Computed values

compound	space group	case	functional	remark	result
AlSI	P2<sub>1</sub>/c	-	diffusion Monte Carlo on cohesion (with LDA's fixed nodes, against r²SCAN)	-	DMC correction to the cohesive energy 0.04 eV per atom
Na<sub>2</sub>Mo<sub>2</sub>O<sub>7</sub>	Cmce	(112) facet	DFT-r2SCAN	-	γ<sub>surf</sub> 0.48 J/m^2
Zr<sub>3</sub>Se<sub>4</sub>	Cmmm	(111) facet	DFT-r2SCAN	perhaps lowered by a distortion	γ<sub>surf</sub> 0.57 J/m^2
Sr2OTe	P4/nmm	-	DFT-r2SCAN	-	E<sub>form</sub> -2.51 eV per atom
CaGd<sub>2</sub>O<sub>4</sub>	Fd-3m	-	DFT-r2SCAN	-	bulk modulus B 114 GPa
Ba<sub>4</sub>OF<sub>6</sub>	P6<sub>3</sub>mc	-	DFT-HSE06	-	E<sub>form</sub> -3.72 eV per atom
TbMg2	P63/mmc	(11-21) surface	DFT-r2SCAN	-	γ<sub>surf</sub> 1.02 J/m^2
Pd<sub>4</sub>TlAs<sub>3</sub>	Imm2	-	DFT-r2SCAN	-	volume 18.2 Å³ per atom
KScSiO<sub>4</sub>	P31c	-	DFT-r2SCAN	-	volume 16.6 Å³ per atom
ordered AuI<sub>1.5</sub>Br<sub>0.5</sub>	P-1	-	DFT-HSE06	-	calculated bandgap energy 0.91 eV
zinc-blende BP	F-43m	-	DFT-r2SCAN	-	magnetization M 0.00 μ_B/atom
MgFePt<sub>6</sub>	P4/mmm	-	DFT-r2SCAN	-	calculated bandgap energy 0.00 eV
ZrTa<sub>2</sub>Se<sub>6</sub>	C2/m	-	r²SCAN+rVV10	-	mass per unit volume 7.39 g/cm³; formation energy ΔE<sub>cp</sub> relative to the most competing phases 41 meV atom⁻¹; cohesive energy (E<sub>coh</sub>) 5.43 eV per atom; electronic DOS g(E<sub>F</sub>) 0.47 per eV per atom
Ga2S3	R-3c	(10-14) surface	DFT-r2SCAN	-	γ<sub>surf</sub> 0.19 J/m^2
ordered AlAs<sub>0.5</sub>P<sub>0.5</sub>	I-42d	-	AFQMC on cohesion (with the RPA's size correction)	-	auxiliary-field QMC cohesive energy E<sub>coh</sub> 4.10 eV per atom; proportion of the cohesion energy arising from correlation effects 39 %
NiSeO4	Cmcm	-	r²SCAN+U	-	shear modulus μ 49 GPa; Young modulus 124 GPa